Calculated properties

At the r2SCAN level, the Fe-Co-Ir compound FeCo2Ir (space group Fm-3m, no. 225) shows a magnetization of 1.89 T and an electron spin polarisation at εF of -67 %.
At the r2SCAN+rVV10 level, K5AgO2Te (space group P4/mmm) shows a volume per atom of 29.3 Å³/atom.
According to r2SCAN, Co2Ni5Pd4 (space group C2/m) has a mean Bader atomic volume of cobalt of 10.7 Å^3, a mean Bader atomic volume of nickel of 10.9 Å^3 and a mean Bader atomic volume of palladium of 14.9 Å^3.
According to r2SCAN, KO2SU (space group P4mm, no. 99) has an abs(m_spin) on U (SOC) of 0.87 μB.
According to HSE06, CaAg2ZrF8 (calcium silver zirconium fluoride) (space group I-4, no. 82) has a calculated electronic band gap of 4.37 eV.
According to r2SCAN, the Y-Mg-Ru compound Y2MgRu2 (space group P4/mbm, no. 127) has an ε″ (interband, 3 eV) of 16 and an ε″ (interband, 5 eV) of 5.6.
At the r2SCAN level, CaIrPtSi2 (calcium iridium platinum silicide) (space group I-4m2, no. 119) shows a position of the reflectivity dip of 460 nm and a R at the reflectance dip of 35 %.
At the r2SCAN+U level, Mg2Co3O8 (magnesium cobalt oxide) (space group P-1, no. 2) shows a conduction-band density-of-states effective mass of 9.0 mₑ, a Nc at room temperature of 6.8e+20 cm⁻³, an E(next same-spin CB) − E(lowest CB) of 0.06 eV, a mh of 9.6 mₑ, a valence band DOS mass of 15 mₑ and an effective density of states in the valence band at room temperature of 1.4e+21 cm⁻³.